Simulation summary

RPBE//r²SCAN+rVV10 run on α-quartz SiO2(10-10) with 7.6 vicinal silanols per nm², etch step (*O)Si(OH)3 + H2O(g) → *OH + Si(OH)4(g) (H2O breaking the last Si-O back bond, with a neighbouring group of the surface as the proton's relay; once the site has reacted with 2 H2O), 1.31 nm² cell (remark: not checked against measurements) finished: reactant adsorption energy (negative if bound) = -0.36 eV, E(separated products) − E(separated reactants) = -0.03 eV, overall reaction energy at the best site identified (reactants and products both separated) = -0.10 eV, energy of the adsorbed products relative to the separated reactants = -0.16 eV, energy required to desorb the volatile reaction product = 0.13 eV
HSE06-D3(BJ)//r²SCAN+rVV10 run on H-terminated Si(100)-(2×1) (one H per dimer atom), etch step (*Si)2(*SiH)SiH + I(g) → (*Si)2(*SiH)Si• + HI(g) (I• taking H), 1.18 nm² supercell (remark: not checked against measurements; its electronic state is in doubt; the gas has taken charge in one state, which semilocal DFT tends to put too low; without the halogen atom's spin-orbit coupling) finished: reactant adsorption energy (negative if bound) = -0.51 eV
RPBE//r²SCAN+rVV10 run on H-terminated Ge(100)-(2×1) (one H per dimer atom), etch step (*Ge)2(*GeH)Ge(CH3) + HCl(g) → (*Ge)2GeCl(CH3) + *GeH2 (HCl breaking the Ge-Ge dimer bond), 1.28 nm² supercell (remark: not checked against measurements) finished: reactant adsorption energy (negative if bound) = 0.06 eV, reaction energy ΔEr (product relative to isolated reactants) = 0.28 eV
rev-vdW-DF2//r²SCAN+rVV10 run on β-Si3N4(0001) with 6.0 F and 6.0 NH per nm², etch step (*N)2SiF2 + Cl(g) → (*N)SiClF2 + *N• (Cl• breaking the Si-N back bond, from the Si side; once the site has reacted with 1 HF; the site also has a dative bond to *NH2), 1.50 nm² cell (remark: not checked against measurements; the gas has taken charge in one state, which semilocal DFT tends to put too low; without the halogen atom's spin-orbit coupling) finished: adsorption energy before reaction (negative if bound) = -0.70 eV